Simulation summary

r²SCAN with half a core hole run on non-crystalline In–Ga–Zn oxide with [In]:[Ga]:[Zn] = 10:1:1, O atom (neighbours Zn at 2.02 Å (which has 5 O), In at 2.12 Å (6 O), In at 2.12 Å (5 O), In at 2.33 Å (6 O)), defect-free, melt-quenched sample 5, broadened by 1 eV, energy scale aligned to the experimental peak of ZnO (remark: not checked against measurements; a learned potential made the glass) finished: O K-edge XANES peak height (absolute cross section, peak 1 of 2) = 0.75 Mb, O K-edge absorption cross section at the 2nd of 2 peaks = 1.26 Mb
HISS run on oxygen interstitial near the heterointerface of an amorphous Al2O3 film on amorphous In3GaZn2O8, 2.3 Å from interface 1 on the amorphous Al2O3 side, 2 O neighbours at q = +2, 1 Al, 1 In and 1 Zn neighbours at q = -2 (remark: one site in one model; shallow levels aren't counted; the defect moves or rebonds away from this site; its depth differs with its charge) finished: stable defect charge at EF − EV = 0, with EV that of a-In3GaZn2O8 = 2 e, stable charge state at the CBM of amorphous In3GaZn2O8 = -2 e
rev-vdW-DF2//r²SCAN+rVV10 run on bare Al(111), reaction SiHMe3 → SiMe3* + H* (dissociative adsorption), 1.10 nm² cell (remark: not checked against measurements) finished: adsorption energy of the reactant before it reacts (negative values mean binding) = -0.40 eV, energy of the product relative to the separated reactants = 0.03 eV
binary-encounter-Bethe (BEB) theory on G0W0 levels//ωB97X-D3(BJ) run on gaseous ScCp3, name: tris(cyclopentadienyl)scandium (remark: not checked against measurements) finished: maximum total electron ionization cross section σ_max = 41.4 Å², electron energy at the peak of the ionisation cross section = 70 eV